{"formula": "methyl-terminated amorphous SiO2 with residual OH (2.8 Si-CH3 and 1.4 OH per nm²), a model of SiOCH", "case": "tricarbonyl(trimethylenemethane)ruthenium adsorbed on a full inhibitor layer of benzoic acid (bound by PhCOOH + OH* → C7H5O2* + H2O; 0.7 per nm²), lateral cell area: 1.45 nm²", "xc": "transition-state theory on HSE06-D3(BJ)//r2SCAN+rVV10", "remark": "not checked against measurements; one patch of a glass that a learned potential made; the slab may have a lower form; with estimated vibrations", "Arrhenius Ea for molecular desorption at 250 °C [eV]": 0.57, "150 °C rate constant for desorption as the intact molecule, as log10(k/s⁻¹)": 10.7, "250 °C rate constant for desorption as the intact molecule, as log10(k/s⁻¹)": 12.1, "350 °C rate constant for desorption as the intact molecule, as log10(k/s⁻¹)": 12.9}
{"formula": "aminated (001) surface of monoclinic HfO2 with bridging NH2 and OH densities of 3.8 and 3.8 nm⁻², respectively", "case": "aniline adsorbed, lateral cell area: 1.06 nm²", "xc": "transition-state theory on HSE06-D3(BJ)//r2SCAN+rVV10", "remark": "not checked against measurements; the slab has a lower form", "Arrhenius Ea for molecular desorption at 250 °C [eV]": 0.97, "150 °C rate constant for desorption as the intact molecule, as log10(k/s⁻¹)": 6.2, "250 °C rate constant for desorption as the intact molecule, as log10(k/s⁻¹)": 8.5, "350 °C rate constant for desorption as the intact molecule, as log10(k/s⁻¹)": 9.9, "450 °C rate constant for desorption as the intact molecule, as log10(k/s⁻¹)": 11.0}
{"formula": "amorphous Al2O3 with 7.2 OH per nm²", "case": "methoxytrimethylsilane adsorbed, 1.11 nm² cell", "xc": "transition-state theory on rev-vdW-DF2//r2SCAN+rVV10", "remark": "not checked against measurements; one patch of a glass that a learned potential made; the slab has a lower form", "Arrhenius Ea for molecular desorption at 250 °C [eV]": 0.91, "150 °C rate constant for desorption as the intact molecule, as log10(k/s⁻¹)": 8.1, "250 °C rate constant for desorption as the intact molecule, as log10(k/s⁻¹)": 10.2, "350 °C rate constant for desorption as the intact molecule, as log10(k/s⁻¹)": 11.6, "450 °C rate constant for desorption as the intact molecule, as log10(k/s⁻¹)": 12.6}
{"formula": "W(110) (clean surface)", "case": "pentakis(dimethylamido)tantalum adsorbed on a full inhibitor layer of bis(dimethylamino)dimethylsilane (bound by SiMe2(NMe2)2 → SiC4H12N* + C2H6N*; 1.3 per nm²), less one molecule per cell,, lateral cell area: 1.48 nm²", "xc": "transition-state theory on rev-vdW-DF2//r2SCAN+rVV10", "remark": "not checked against measurements; its electronic state is in doubt; with estimated vibrations", "Arrhenius Ea for molecular desorption at 250 °C [eV]": 0.93, "150 °C rate constant for desorption as the intact molecule, as log10(k/s⁻¹)": 8.5, "250 °C rate constant for desorption as the intact molecule, as log10(k/s⁻¹)": 10.7, "350 °C rate constant for desorption as the intact molecule, as log10(k/s⁻¹)": 12.1}
{"formula": "amorphous Si3N4 with 4.3 NH2 and 4.3 NH per nm²", "case": "bis(acetylacetonato)dioxomolybdenum adsorbed on a full inhibitor layer of acetylacetone (enol) (bound by Hacac + NH2* → C5H7O2* + NH3; 3.4 per nm²), less one molecule per cell,, 1.16 nm² cell", "xc": "transition-state theory on HSE06-D3(BJ)//r2SCAN+rVV10", "remark": "not checked against measurements; crowded by its periodic images; one patch of a glass that a learned potential made; the slab has a lower form; with estimated vibrations", "Arrhenius Ea for molecular desorption at 250 °C [eV]": 1.04, "150 °C rate constant for desorption as the intact molecule, as log10(k/s⁻¹)": 6.2, "250 °C rate constant for desorption as the intact molecule, as log10(k/s⁻¹)": 8.6, "350 °C rate constant for desorption as the intact molecule, as log10(k/s⁻¹)": 10.2}